a-ZnSnO$_3$, one H2O molecule, site of lowest insertion energy in one supercell, nearest atom of the unperturbed glass 2.42 Å from its center, tightest contact H–O 1.71 Å, thermal motion neglected | r2SCAN+rVV10 (remark: a learned potential made the glass; for the intact gas, which may also react with the glass; the energy may include a settling of the glass; a lower site may be missing) | guest harm. vib. freq. (highest, glass fixed): 3220 1/cm | 2nd largest harmonic wavenumber of the guest species with the host immobilized: 3180 1/cm | 3rd highest harmonic frequency from the guest-only partial Hessian: 1650 1/cm | 4th highest guest harmonic frequency in the frozen-host approximation: 900 1/cm | 5th highest guest harmonic frequency in the frozen-host approximation: 790 1/cm | 6th highest guest harmonic frequency in the frozen-host approximation: 750 1/cm
amorphous In-Ga-Zn oxide (In:Ga:Zn = 1:4:1), Zn atom (bonded to 5 O; 3.76 Å from the defect) at an O vacancy holding one H (charge +1; as H on metal; the missing O was bonded to 1 In and 2 Ga; nearest metals Ga at 1.8 Å, Ga at 1.9 Å, In at 2.4 Å, Ga at 3.2 Å and Ga at 3.5 Å) | LAK on r2SCAN geometries (remark: such values missed their lab check; a learned potential made the glass) | ⁶⁷Zn NQCC (C_Q): 16.7 MHz